Computed values

Crystal, Space group, System, Method, Remark, Result
monoclinic Mg2RhNiSb2, C2/c, -, PBEsol, -, DOS near EF (about ±0.4 eV) 0.565 states/eV per atom
hexagonal Mg14MnBi, P-6m2, "neutral point defect Mn_Mg (next to 10 Mg and 2 Mn), 32-atom cell", r2SCAN+rVV10, doubtful, net magnetic moment of the simulation cell (spin only) 11.48 μ_B
orthorhombic ZrGeSSe3, Cmc21, -, rVV10, -, bulk elastic modulus 31 GPa
monoclinic In3Ga3SeTe5, Cm, "neutral point defect V_Ga (site 3 of 3), 36-atom cell, from the pure elements", r2SCAN+D3(BJ)-ATM, -, ΔEf 2.2 eV
hexagonal RbAuTe, P63/mmc, "(11-20) surface, 7.0 Å film", HSE12s, -, calculated direct band gap 2.178 eV
cubic MgZrCu4, F-43m, "neutral point defect V_Mg, 24-atom cell", HSE06, -, DOS near EF (about ±0.4 eV) 0.412 states/eV per atom
tetragonal CsCu4S3, P4/mmm, "neutral point defect V_Cu, 32-atom cell, from the pure elements", r2SCAN+SOC, doubtful: it includes the strain energy of another functional's geometry, ΔEf 0.3 eV
Ca2PdO3, Immm, -, MACE-MPA-0 (machine-learned potential), -, atomic volume 13 Å3/atom
IrAu5, P-1, -, PBEsol, -, cell parameter along the b axis 5.826 Å; c-axis length 6.390 Å; calculated density 19.77 g/cm^3; mean distance to the closest neighbouring atom 2.801 Å; average bond length from Ir to its 12 closest atoms 2.832 Å
cubic Y2IrNi, Fm-3m, "(110) surface, 11.9 Å film", r2SCAN, -, workfunction 3.4 eV
orthorhombic TlCNS, Pbcm, "(010) surface, 6.7 Å film", PBEsol, -, electron affinity χ 3.7 eV
monoclinic Ga2Se3, C2/m, "sheet, 1 layer", PBEsol+D3(BJ), -, me* 0.20 m0